First-principles data

Q: What does PBEsol give for TaLi3Te4 [P-43m, no. 215]?
A: The formation energy is -0.58 eV/atom.